Simulation summary

When the gas-phase ion-pair formation e⁻ + V(NHMe)4 → V(NHMe)3⁻ + NHMe⁺ (rearranged) + e⁻ is calculated with B2GP-PLYP-D3(BJ)//ωB97X-D3(BJ) (remark: not checked against measurements), the thermochemical threshold at 0 K is 9.02 eV.

We ran HSE06 on r2SCAN geometries on an O atom (bonded to 2 Ga and 1 Zn; 3.84 Å from the defect) at interstitial H (charge +1; as a hydroxyl; nearest metals Zn at 2.3 Å, Zn at 2.4 Å, Ga at 2.5 Å, Zn at 2.8 Å and Zn at 3.0 Å) in a-GaZnO (Ga:Zn = 1:2) (remark: such values missed their lab check; a learned potential made the glass) and found that its ¹⁷O C_Q is 5.34 MHz.

We ran optB88-vdW//rev-vdW-DF2 on the reaction SiH2Cl2* → SiHCl2* + H* on Ru/Si-terminated CsCl-type RuSi(110) precovered with 14.4 Si per nm² (0.97 nm² cell) (remark: not checked against measurements; the surface itself rearranges) and found that its surface reaction energy ΔE, each adsorbate in its own cell is -0.60 eV.

When Si diffusion by exchange with a vacancy in HfC [#225] (Hf-site substitutional–vacancy pair, vacancy also on the Hf site) is calculated with RPBE on r2SCAN geometries (remark: not checked against measurements), the solute–vacancy binding enthalpy at 0 K (positive when the pair is bound) is 1.95 eV.

We ran transition-state theory on rev-vdW-DF2//r2SCAN+rVV10 on the reaction O-H* + Al2Me6 → O-Al2Me5* + CH4 (first ligand exchange) on hydroxylated α-Al2O3(0001), with 15.3 bridging OH per nm² (1.37 nm² cell) (remark: r2SCAN+rVV10 missed its lab check on barriers; a lower path may exist) and found that its lg(k/s⁻¹) for passage over the barrier from the adsorbed state at 100 °C is 3.8, its lg(k/s⁻¹) for passage over the barrier from the adsorbed state at 200 °C is 5.8, its lg(k/s⁻¹) for passage over the barrier from the adsorbed state at 300 °C is 7.1 and its lg(k/s⁻¹) for passage over the barrier from the adsorbed state at 400 °C is 8.0.

We ran r2SCAN + transition-state theory with a kT/h prefactor on an As DB with one Al, one Ga and one In back bond near the Al2O3/As-terminated In0.5Ga0.5As(001) interface (1.1 Å into the In0.5Ga0.5As from interface 1, the upper As-terminated (001) face of In0.5Ga0.5As against Al2O3, total charge 0, reaction: As-H + H2O → As-OH + H2) (remark: one path at one site in one model; an end point may not be fully relaxed; may include a change elsewhere in the stack; more than one step, with one saddle converged; not checked against measurements) and found that its log10 of the ZPE-corrected forward rate constant in s⁻¹ at 125 °C is -9.3 and its log10 of the ZPE-corrected forward rate constant in s⁻¹ at 400 °C is 0.0.

We ran r2SCAN on an interstitial Ta impurity in hydrogenated silicon nitride dielectric (amorphous SiN:H, [H] = 20 at.%) (charge state 0, ground-state site in each structural model, averaged over models) (remark: the glass is a bond-switching model) and found that its net atomic charge of Ta from Bader analysis is 2.13 e and its total spin moment M_tot is 1 μ_B.

When the reaction Sc(N(CH3)2)3* → Sc(N(CH3)2)2* + N(CH3)2* on Al/Sc-terminated Al3Sc(111) precovered with 15.3 Al per nm² (periodic surface cell of 2.03 square nanometres) is calculated with harmonic transition-state theory on optB88-vdW//rev-vdW-DF2 (remark: the same calculation in rev-vdW-DF2 missed its lab check on clean surfaces' barriers; the surface itself rearranges; an adsorbed state may be short-lived; only an estimate, as no saddle converged; may be too fast, as any rise to the separated fragments isn't counted), the log10 of the rate constant of the forward reaction in s⁻¹ at 200 °C is 2.9, the log10 of the rate constant of the forward reaction in s⁻¹ at 300 °C is 4.6 and the log10 of the rate constant of the forward reaction in s⁻¹ at 400 °C is 5.8.